DFT results

r²SCAN+rVV10 gives a surface Ti atom (bonded to 4 N, and to N of the adsorbate; 0.2 Å below the adsorbate-free surface's top heavy atom; one of 2 alike) beside adsorbed atomic N on clean (100) surface of TiN (coverage 0.86 × 10¹⁴ cm⁻²) (remark: a bond of the surface opens) a shortest Ti–N bond length of 1.99 Å, a largest bonded Ti–N distance of 2.13 Å and a substrate–adsorbate bond distance d(Ti–N) of 2.15 Å.